Computed values

Hg2SSe [P-4m2], on the lattice of Cd2SSe
functional: HSE12
calculated smallest direct gap: 0.334 eV

LuFeNO [P4/mmm]
functional: GGA-PBEsol
bulk modulus: 175 GPa

intermetallic TiMo₂Ga₉ [Fmmm]
functional: GGA-PBEsol
remark: without LO-TO splitting
highest zone-center phonon: 283 cm-1

intermetallic ScTiFe₃Re [R3m]
functional: r²SCAN
remark: not the ground state; doubtful
formation energy: -0.16 eV/atom

rhodium boride (Rh₂B₃) [P6₃/mmc]
functional: DFT-LDA
formation energy: -0.14 eV/atom

Al₄CO₄ [I4̄]
functional: GGA-PBEsol
bulk modulus: 124 GPa

intermetallic ZrTiCu [I4mm]
functional: r²SCAN
density of states within about 0.2 eV of the Fermi level: 0.564 states/eV per atom
mean Fermi velocity: 3.446 10⁵ m/s

zirconium selenide (ZrSe) [Pnma], on the lattice of TiSe
functional: r²SCAN
density of states within about 0.4 eV of the Fermi level: 0.335 states/eV per atom

Li₂GeTe₃ [Imm2]
functional: r²SCAN
remark: without LO-TO splitting
highest zone-center phonon: 332 cm-1

Hg₄SeTe₃ [P3m1]
functional: vdW-DF2
formation energy: 0.04 eV/atom

Mg₄N₂BrI [R3̄m]
functional: DFT-LDA
volume: 16.1 Å³/atom

Heusler MnRh₂Ge
functional: GGA-PBEsol
magnetic moment: 1.16 μB/atom
lab value: saturation moment per atom = 1.16 μB (L2_1 Heusler)

SrPbZnO₂ICl [Cm]
functional: optB88-vdW
remark: doubtful: it includes the strain energy of another functional's geometry
formation energy: -1.92 eV/atom

intermetallic YCuAl₅ [P4/mmm]
functional: HSE
calculated band gap: 0.00 eV

In4GaN5 [R-3m]
functional: r²SCAN+D3(BJ)
electron effective mass: 0.11 m_e

Hg₅Se₂Te₃ [R3m]
functional: SevenNet-l3i5 (machine-learned potential)
remark: without LO-TO splitting
highest zone-center phonon: 156 cm-1